1. tetragonal LaMn$_2$Al$_2$C (P4/mmm), Al$_{i}^{0}$ defect, supercell of 24 atoms: HSE06 (remark: doubtful: the result may owe much to the strain of another method's geometry) electronic DOS in a window of about ±0.4 eV centered on the Fermi energy 0.315 states/eV per atom, degree of spin polarisation around E$_F$ 8.32 %, total spin magnetic moment of the cell 19.51 μ_B, maximum spin magnetic moment on a single atom 2.963 μ_B